Crystal; Case; Method; Remark; Result
dissociation of adsorbed RhCl(CO) into adsorbed Rh(CO) and an adsorbed Cl atom on Si-terminated MnP-type RhSi(011) (axes b < a < c); -; r2SCAN+rVV10//rev-vdW-DF2; the same calculation in rev-vdW-DF2 missed its lab check; reaction barrier measured from the adsorbed reactant 0.43 eV
the reaction CH3C(CH3)OH* → CH3C(CH2)OH* + H* on Ir(111); -; r2SCAN+rVV10//rev-vdW-DF2; the same calculation in rev-vdW-DF2 missed its lab check; reaction barrier measured from the adsorbed reactant 0.42 eV
reaction Ti(CH3CH(CH3)O)2* → Ti(CH3CH(CH3)O)* + CH3CH(CH3)O* on Si-terminated C54-TiSi2(111); -; RPBE//rev-vdW-DF2; -; reaction barrier measured from the adsorbed reactant 0.13 eV
reaction Mo((CH3)3CN)2(CH3NCH2)(N(CH3)2)* → Mo((CH3)3CN)2(N(CH3)2)* + CH3NCH2* on Si-terminated tetragonal MoSi2(112); -; r2SCAN+rVV10//rev-vdW-DF2; the same calculation in rev-vdW-DF2 missed its lab check; reaction barrier measured from the adsorbed reactant 0.48 eV
decomposition of adsorbed CC(O)CHC(C)O to adsorbed CC(O)CHCO and adsorbed atomic carbon on the Rh(211) surface; -; rev-vdW-DF2; "this method missed its lab check; a much lower path may exist"; reaction barrier measured from the adsorbed reactant 1.52 eV
H₂* dissociation to 2 H* on Ru(10-11); -; RPBE//rev-vdW-DF2; it probably has a faster way to split; "reaction barrier measured from the adsorbed reactant 0.04 eV; E_TS relative to the gas-phase reactant -0.28 eV"
dissociation of adsorbed C₂H₆ into adsorbed C₂H₅ and H on Mo(111); -; RPBE//rev-vdW-DF2; the reactant is unbound in this method, so this means little; reaction barrier measured from the adsorbed reactant 0.78 eV
dissociation of adsorbed CH₃C(CH₂)OH into adsorbed CH₂C(CH₂)OH and H on Cu(111); -; RPBE//rev-vdW-DF2; the reactant is unbound in this method, so this means little; reaction barrier measured from the adsorbed reactant 1.44 eV
dissociation of adsorbed HN(CH₃)₂ into adsorbed CH₃NHCH₂ and H on Co(0001); -; rev-vdW-DF2; this method missed its lab check; "reaction barrier measured from the adsorbed reactant 0.85 eV; E_TS relative to the gas-phase reactant -0.25 eV"
surface dissociation step CH₃CHNHCH₃* + * → CH₃CNHCH₃* + H* on Ni/Si-terminated NiSi(111); -; rev-vdW-DF2; "this method missed its lab check; the barrier may be too low, as DFT didn't follow the whole path"; reaction barrier measured from the adsorbed reactant 1.17 eV
decomposition of adsorbed C₆H₆ to an adsorbed CCHCHCHCHCH ring and an adsorbed hydrogen atom on W(110); -; rev-vdW-DF2; this method missed its lab check; "reaction barrier measured from the adsorbed reactant 0.84 eV; E_TS relative to the gas-phase reactant -1.69 eV"
MoO₂Cl* → MoOCl* + O* on the Si-terminated Mo₅Si₃(110) surface; -; r2SCAN+rVV10//rev-vdW-DF2; "the same calculation in rev-vdW-DF2 missed its lab check; the saddle has no imaginary mode on a rigid slab"; reaction barrier measured from the adsorbed reactant 0.48 eV
the reaction OH* → H* + O* on Si-terminated NiSi2(111); -; RPBE//rev-vdW-DF2; -; reaction barrier measured from the adsorbed reactant 1.63 eV
SiF₂CH₃* → SiFCH₃* + F* on the Si-terminated TaSi₂(10-12) surface; -; r2SCAN+rVV10//rev-vdW-DF2; "the same calculation in rev-vdW-DF2 missed its lab check; the saddle has no imaginary mode on a rigid slab; the top lies below the separated reactants or products"; reaction barrier measured from the adsorbed reactant 0.18 eV
reaction Al(acac)(CH3)2* → Al(acac)(CH3)* + CH3* on Al/Sc-terminated Al3Sc(111); acac: acetylacetonate; optB88-vdW//rev-vdW-DF2; the same calculation in rev-vdW-DF2 missed its lab check; "reaction barrier measured from the adsorbed reactant 0.94 eV; E_TS relative to the gas-phase reactant -0.70 eV"
reaction step Ta(NH₃)Br(ad) → Ta(HBr)(NH₂)(ad) over ε-TaN(10-11) with nitrogen termination; -; r2SCAN+rVV10//rev-vdW-DF2; the same calculation in rev-vdW-DF2 missed its lab check; reaction barrier measured from the adsorbed reactant 2.12 eV